First-principles data

We ran DFT-r2SCAN on amorphous 73.4SiO2-20.9Al2O3-5.7B2O3 (mol%) (remark: a learned potential made the glass) and found that its static dielectric constant is 4.77.